Simulation summary

Within a mean-field microkinetic model on optB88-vdW//rev-vdW-DF2 (worse than guessing on published processes), thermal ALD of Mo on Mo(110) from MoH2(EtCp)2, then O3, then H2 (doses: 10 Pa for 2 s then 100 Pa for 10 s then 100 Pa for 10 s, with 5 s purges) (remark: this model missed its lab check; the precursor already loosens a ligand as it lands; the model has no sink for the precursor's carbon, so any that stays limits growth; no sign that the precursor is stable; saturation is unsure, as dense layers rebuild the surface) is found to have an atomic layer deposition window, upper temperature (scanned 50–400 °C) of 400 °C.

Within optB88-vdW//rev-vdW-DF2, decomposition of adsorbed Sc(CH3)Br2 to adsorbed ScBr2 and adsorbed CH3 on Al/Sc-terminated Al3Sc(111) (remark: this method puts whole depositions too far uphill) is found to have an energy change of the surface reaction, each species adsorbed on its own of 0.16 eV.